Computed values

- FeCoPt2 [Cm]: SevenNet-l3i5 (machine-learned potential) modulus of rigidity (Hill average) 70.09 GPa, Young's modulus E in the Hill approximation 193.3 GPa, polycrystalline Poisson's ratio ν (Hill average) 0.379, isotropic aggregate VP 4.813 km s⁻¹, polycrystalline transverse sound velocity 2.124 km s⁻¹, Debye temperature (elastic) 299.8 K
- Ba2Ir2SO3 [Pm]: DFT-r2SCAN D_calc 7.987 g/cm3, mean NN distance 2.233 Å, lattice parameter a 5.465 Å, b-axis lattice constant 5.297 Å, unit-cell parameter c 5.955 Å, angle between the a and c axes of the conventional cell 116.9 deg
- Ag2CuSbS4 [I-42m], Te substituting for S, 1 in 16: optB86b-vdW density of states within about 0.4 eV of the Fermi energy 0.224 states/eV per atom
- cubic YAl [Pm3̄m], (110) facet, d_slab = 10.1 Å: HSEsol (remark: doubtful) electron work function 3.33 eV
- monoclinic CaAg₃Ga₃ [P2₁/m], (010) facet, d_slab = 8.7 Å: DFT-HSE06 electron work function 3.82 eV
- monoclinic Au₃In₄ [C2/m], neutral In monovacancy (10-fold site), calculated in a cell of 28 atoms: DFT-r2SCAN mean outward NN displacement Δr around the defect -0.063 Å, greatest distance moved by any host atom 0.202 Å
- orthorhombic La₅AuSn₂ [Pbam]: WC density of states within about 0.4 eV of the Fermi energy 1.049 states/eV per atom
- CrIrNi [P21/m]: PET-OMat-S (machine-learned potential) volume 12.3 Å³/atom
- monoclinic Ca₅Au₂ [C2/c]: DFT-HSE06 (remark: doubtful: it includes the strain energy of another functional's geometry) ΔEf -0.51 eV per atom
- tetragonal PrSF [P4/nmm], (100) facet, d_slab = 3.9 Å: PBEsol+SOC surface energy per unit area 0.57 J m⁻²
- tetragonal MnCo₂Al [P4/mmm], Si-on-Al substitution, substitution level 1/8: DFT-r2SCAN substitution energy -0.54 eV
- rhombohedral TiSTe [R3̄m], 2D sheet, layer count 3: optB88-vdW density of states within about 0.2 eV of the Fermi energy 0.441 states/eV per atom
- tetragonal CaMnRuGe₂ [I4̄m2], (100) facet, d_slab = 4.0 Å: DFT-r2SCAN total magnetic moment per atom 0.77 μB/atom
- orthorhombic YRhAuAg [Pmmm], neutral Rh monovacancy, calculated in a cell of 32 atoms: DFT-PBEsol density of states within about 0.4 eV of the Fermi energy 0.318 states/eV per atom
- Ni₃GeSi₂, slab cut parallel to the (001) plane, approximately 8 Å in thickness, {101}-oriented in the parent tetragonal frame, cobalt in place of the outermost nickel: HSE12s total magnetic moment per atom 0.35 μB/atom
- monoclinic ZnCd₅Se₃Te₂S [Pm]: DFT-PBEsol D_calc 5.590 g/cm3, mean NN distance 2.574 Å, lattice parameter a 7.470 Å, b-axis lattice constant 4.313 Å, unit-cell parameter c 10.62 Å, angle between the a and c axes of the conventional cell 90.14 deg
- tetragonal La₂Rh₄Ge₃Si [P4̄m2]: rev-vdW-DF2 density of states within about 0.4 eV of the Fermi energy 0.618 states/eV per atom
- triclinic Te₂As₂S [P1̄], 2D sheet, 1 ML: HSE06+D3(BJ) conduction band minimum below the vacuum level 4.73 eV
- Cu3PSe4 [Pmn21], Ag substituting for Cu (site 1 of 2), 1 in 12: BEEF-vdW (remark: doubtful: it includes the strain energy of another functional's geometry) substitution energy 0.13 eV
- Cs2ZnCl5 [P4/mmm]: SevenNet-l3i5 (machine-learned potential) ΔEf -1.41 eV per atom
- AgAlSSe [I212121], Zn substituting for Al, 1 in 8: DFT-HSE06 calculated max. energy gap near EF 2.331 eV, calculated HOMO-LUMO gap 0.000 eV, maximum atom-resolved spin moment 0.130 Bohr magnetons
- monoclinic Ge₃Se₂Te [P2₁/m], (010) facet, d_slab = 4.0 Å: HISS ionization potential (IP) 5.67 eV
- Ba3ScFe2O9 [P-3m1], neutral Ba vacancy (site 2 of 2), 30-atom cell, from the pure elements: DFT-HSE06 (remark: doubtful: it includes the strain energy of another functional's geometry) defect formation energy 9.68 eV
- Ca3Au3PSb2 [P-62m]: DFT-PBEsol K0 72 GPa
- La3B4 [Immm], (100) surface, 7.9 Å film: AM05 density of states within about 0.2 eV of the Fermi energy 0.628 states/eV per atom
- monoclinic NbCuTe₂ [P2₁/m], (001) facet, d_slab = 6.9 Å: DFT-HSE06 (remark: doubtful: it includes the strain energy of another functional's geometry) surface energy per unit area 0.44 J m⁻²
- hexagonal IrAl₃ [P6₃/mmc], (0001) facet, d_slab = 15.5 Å: DFT-HSE06 (remark: doubtful: it includes the strain energy of another functional's geometry) surface energy per unit area 1.64 J m⁻²
- rhombohedral Zr₃NbS₈ [R3̄m], 2D sheet, layer count 2: rev-vdW-DF2 cleaving energy 0.37 J m⁻²
- W8Mo [I4/mmm]: DFT-r2SCAN ΔEf 0.00 eV per atom
- orthorhombic Co₂Si [Pnma], Pt-on-Co substitution (site 1 of 2), substitution level 1/16: GAM (remark: doubtful: it includes the strain energy of another functional's geometry) substitution energy 0.27 eV
- orthorhombic ScPdSi [Pnma]: r²SCAN+SOC density of states within about 0.4 eV of the Fermi energy 0.491 states/eV per atom
- hexagonal Ba₂Mg₆Ge₃ [P6̄2m]: DFT (LDA) density of states within about 0.4 eV of the Fermi energy 0.390 states/eV per atom